Simulation summary

1. surface reaction PtF4* → PtF3* + F* on the Si-terminated PtSi(011) surface (axes b < a < c): rev-vdW-DF2 (remark: further bonds break past the saddle) Pt-F bond length in the transition state (breaking bond) 2.30 Å, modulus of the imaginary harmonic frequency of the transition structure on a rigid slab 73 cm-1, Bader charge on the adsorbate in the transition state (net) -1.74 e, ZPVE correction to the forward barrier height -0.03 eV